## monoclinic hafnium oxide, phosphorus replacing oxygen (P_O), O_3c site, defect charge -1, off-site relaxation of P
HSE06 results
d(P–O) for the nearest O atom among the neighbours of P and of its original site: 2.75 angstrom
P–O bond-stretching force constant (closest O atom among the neighbours of P and of its original site): 4.1 eV/Å²
distance r(P–O) to the 2nd nearest of the O atoms adjacent to P or to its site before relaxation: 2.90 angstrom
P–O bond-stretching force constant k (2nd closest O among the neighbours of P and of its original site): 3.0 eV/Å²

## Si (silicon), interstitial carbon atom complexed with a substitutional gold dopant (Cᵢ–Au_Si), overall spin moment 1 μB when the defect charge is 0, 0 μB when it is -1
HSE06 results
remark: the spin is unsure; the same atoms are lower as another defect; may be a broken-symmetry spin state; such barriers missed their lab check, and real ones can be far lower
Eb (Marcus), electron capture, q = 0: 0.57 eV

## Ti(NMe2)4 adsorbed on bare Si0.5Ge0.5(100), with buckled dimers (p(2×2)), associative (non-dissociative) adsorption at 0.82 nm⁻²
r2SCAN+rVV10 results
remark: this method missed its lab check; partly dissociated, with a bond stretched by over 18%; one random arrangement of the alloy
adsorption energy (negative if bound): -3.37 eV

## GaAs(100)-(2×2), ending in As dimers with one H each, C atom (in C5H16NSi, which has no bond to the surface; bonded to 3 H and Si; C-Si 1.85 Å; one of 2 alike) of reacted SiMe3(NMe2) (turned into C5H16NSi (with H from the slab, with no bond to the surface)), surface concentration Γ = 0.78 nm⁻²
PBEsol ΔSCF on r2SCAN+rVV10 geometries results
remark: its lab check passed, but had no case like this; other products may be lower
C 1s binding energy (referenced to the vacuum level of the adsorbate-free surface, calibrated to one measured line): 289.72 eV

## interstitial nitrogen at the coincidence boundary between RuAl(110) and the O-terminated (0001) surface of α-quartz SiO₂, solute coverage 1 atom per 1.26 nm², 10:6 coincidence cell, 0° rotation, SiO₂ strained 1.1% and -1%
RPBE results
remark: not checked against measurements; an idealized interface, with no sites tried inside the SiO2; the partner has distorted; the host has moments that may be an artifact; the interface was relaxed in a higher electronic state
segregation energy at the most stable site, relative to an interstitial site in bulk RuAl (negative = favourable): -1.48 eV

## initially bare Rh(100), after adsorbing 10.5 Br per nm², reaction 1/2 Br2(g) → Br(surface), 1.15 nm² cell
r2SCAN+rVV10 results
remark: this method missed its lab check; a rebuilt layer, which a real surface needn't reach; its electronic state is in doubt; r2SCAN+rVV10's magnetism here may be an artefact
integral reaction energy at this coverage, averaged from zero coverage: -1.81 eV
average ΔE of reaction over the coverage range from 7.0 per nm² to the present coverage: -0.61 eV

## parallel-aligned 2L GaSe under interlayer sliding from AbbA-BccB to AbbA-CaaC stacking, εxx = εyy = +2%, atomic planes listed from the bottom, A/B/C for anions and a/b/c for cations
r2SCAN+rVV10 results
remark: not checked against measurements
lattice constant (fixed at the monolayer value under this strain): 3.826 angstrom
change in the electrostatic potential rise from the vacuum below to the vacuum above: 30.3 mV
reversible 2D polarisation P⊥ (half the absolute change in perpendicular dipole moment per unit area): 0.134 pC/m
interlayer binding energy: 14.61 meV Å⁻²
interlayer sliding barrier: 15.60 meV per unit cell
energy barrier per unit area for interlayer sliding: 1.231 meV Å⁻²

## BiSbTe3 (space group P2/m), Mo on Sb's site, an ordered alloy, with the pure elements as reservoirs
rev-vdW-DF2 with HSE06 band edges results
remark: an unsure finite-size correction; not checked against measurements
defect formation enthalpy with the Fermi energy at midgap: 1.18 eV
most stable charge state with the Fermi level at midgap: 0.00 e